First-principles data

perovskite SrTiO3 with 4 Ba for Sr in 8 formula units (one quasi-random cell, (111) film at -2% biaxial strain, space group Cc, pseudocubic axes a ≤ b ≤ c) was studied in PBEsol (remark: the same calculation in r2SCAN+rVV10 missed its lab check; functionals disagree on whether it's polar; for one orientation of the dopants; the cell is polar, so this may be a frozen ferroelectric's response; r2SCAN+rVV10 missed a lab check of how strain shifts anatase's soft mode; omits the quantum motion that keeps real SrTiO3 non-polar), where its soft-mode frequency along a equals 135 cm-1, its soft-mode frequency along b equals 135 cm-1, its soft-mode frequency along c equals 92 cm-1, its soft-mode share of the ionic permittivity along a equals 0.14, its soft-mode share of the ionic permittivity along b equals 0.14 and its soft-mode share of the ionic permittivity along c equals 0.11. silicon at the Σ7 (321)[-111] symmetric tilt grain boundary in fcc copper (one solute atom per 0.96 nm²) was studied in RPBE (remark: only its sign in r2SCAN was checked against measurements), where its Rice-Wang change in the work of separation per solute atom (negative if embrittling) (solute at its most stable site on either fracture surface) equals 0.12 eV.